First-principles data

TASK gives interstitial N near the interface of SiO2 on Si3N4 (1.2 Å into the amorphous SiO2 from interface 1, bonded to 1 N at charge +3, bonded to 3 Si at charge -3) (remark: one site in one model; one charge is only metastable; its rebonding leaves an atom further out short of a bond; the defect moves or rebonds away from this site; not converged with the cell's size; its depth differs with its charge; the same calculation in HSE06 missed its lab check) a Fermi level above the amorphous Si3N4 VBM at which charge states +2 and +1 have equal formation energy of -0.21 eV.

HSE predicts that interstitial hydrogen near the interface between amorphous Al2O3 and the underlying amorphous Si3N4 (0.5 Å from interface 2 in a-Al2O3, bonded to 1 O for q = +1 and to 2 Al for q = -1) (remark: one site in one model; its depth differs with its charge; this method missed its lab check) has a Fermi level above the amorphous Si3N4 VBM at which charge states +1 and -1 have equal formation energy of 1.81 eV, a thermodynamic transition level (+1/-1), energy below the conduction band minimum of amorphous Si3N4 of 2.64 eV, a Fermi level above the amorphous Al2O3 VBM at which charge states +1 and -1 have equal formation energy of 3.97 eV and a thermodynamic transition level (+1/-1), energy below the conduction band minimum of amorphous Al2O3 of 1.47 eV.